First-principles data

Compound, System, Method, Remark, Result
antiparallel bilayer of SnS2 with its upper layer shifted 1/6 of the cell's long diagonal from AbC CbA stacking, "under a vertical pressure of 4 GPa, sites lettered from the bottom, anions in capitals, AbC AcB is at 1/3", r2SCAN+rVV10, not checked against measurements, energy (enthalpy) measured from the AbC AcB registry 161.37 meV per unit cell; spacing of the atomic planes bounding the van der Waals gap 3.002 Å; dipole potential step (upper vacuum relative to lower vacuum) 11.2 mV
antiparallel-stacked bilayer HfS2 (AbC CbA), "P = 1 GPa along the layer normal, ABC notation starting at the bottom, uppercase for anion sites", HSE06-D3(BJ) on r2SCAN+rVV10 geometries, "not checked against measurements; sensitive to the layer spacing, which this method didn't relax", energy (enthalpy) measured from the AbC AcB registry 127.51 meV per unit cell
antiparallel-stacked bilayer SnSe2 (AbC CbA), "P = 8 GPa along the layer normal, ABC notation starting at the bottom, uppercase for anion sites", rev-vdW-DF2, not checked against measurements; sensitive to the choice of valence shells, energy (enthalpy) measured from the AbC AcB registry 666.90 meV per unit cell; spacing of the atomic planes bounding the van der Waals gap 3.161 Å